{"compound": "FeCo4 intermetallic", "space_group": "I4/mmm, tetragonal", "method": "DFT (LDA)", "electronic density of states near the Fermi level (within about 0.2 eV) [states/eV per atom]": 1.100, "spin polarisation of the electronic states near the Fermi level [%]": -43.96, "largest local magnetic moment (spin contribution) [μB]": 2.429}
{"compound": "Heusler TiRu2Al", "space_group": "Fm-3m", "method": "BLYP", "average volume per atom [Å³/atom]": 14.7}